First-principles data

Sc2BiO2 (space group I4/mmm)
functional: HSE06
density of states within about 0.4 eV of the Fermi level: 0.102 states/eV per atom

V2ZnN (space group P63/mmc)
functional: WC
density of states within about 0.4 eV of the Fermi level: 0.664 states/eV per atom

MgSn3 (space group I4/mmm)
functional: PBEsol
density of states within about 0.4 eV of the Fermi level: 0.501 states/eV per atom

La3IrPd2Sn3 (space group P-62m), neutral interstitial tin, 27-atom simulation cell
functional: r²SCAN-L
density of states within about 0.4 eV of the Fermi level: 0.367 states/eV per atom